DFT (r2SCAN) run on tetragonal Ni2PdSc3 [P4/mmm, No. 123] finished: a = 3.185 Å, lattice parameter c = 9.669 Å, ρ_calc = 6.074 g/cm3, mean nearest-neighbor separation = 2.747 Å
DFT (r2SCAN) run on trigonal Ge2Si [P-3m1, No. 164], -0.75% equibiaxial strain in (0001) finished: volume per atom = 21.6 Å³ per atom
DFT (r2SCAN) run on tetragonal AlP (aluminium phosphide) [P42/mnm, No. 136], +1.5% uniaxial deformation along [001] finished: a = 6.603 Å, lattice parameter c = 3.951 Å, ρ_calc = 2.235 g/cm3, mean nearest-neighbor separation = 2.364 Å, minimum first-shell distance around P = 2.364 Å, maximum distance from P to its first-shell neighbors = 2.386 Å [experiment: unstrained AlP (F-43m): density 2.41 g/cm³]
PET-OMAD-S (machine-learned potential) run on orthorhombic Be2SbN3 [Cmc21, No. 36] finished: bulk elastic modulus = 170 GPa
DFT (LDA) run on Mg2Zn3Te5 [I-4m2], +0.75% uniaxial strain along [110] finished: calculated direct band gap = 1.569 eV
DSH+SOC run on rhombohedral AgYOSe [R-3m, No. 166] finished: calculated energy band gap = 1.88 eV
hybrid DFT (HSE06) run on NaCaSeCl [R3m], on the lattice of NaSrSeCl finished: calculated direct band gap = 3.613 eV
DFT (PBEsol) run on ZrCu2Ni2Ga [Imm2], +1% biaxial strain in the (001) plane, other dimensions held finished: frequency of the lowest Γ-point optical mode (negative values denote imaginary frequencies) = 65.10 cm-1